DFT results

trigonal BaSr<sub>2</sub>Al<sub>2</sub>MoO<sub>9</sub> (#164) | r²SCAN+D3(BJ)-ATM | mean high-frequency relative permittivity: 4.654 | long-wavelength refractive index n<sub>∞</sub> averaged over polarisation directions: 2.157
hexagonal LiICl<sub>2</sub> (#194) | GAM (remark: doubtful) | mean high-frequency relative permittivity: 3.601 | long-wavelength refractive index n<sub>∞</sub> averaged over polarisation directions: 1.897
orthorhombic ordered Mg<sub>0.4</sub>Zn<sub>0.2</sub>Cd<sub>0.4</sub>O (#44) | r²SCAN+D3(BJ)-ATM (remark: doubtful) | mean high-frequency relative permittivity: 4.141 | long-wavelength refractive index n<sub>∞</sub> averaged over polarisation directions: 2.035
monoclinic NaLiSnO<sub>3</sub> (#5) | r2SCAN | mean high-frequency relative permittivity: 2.988 | long-wavelength refractive index n<sub>∞</sub> averaged over polarisation directions: 1.729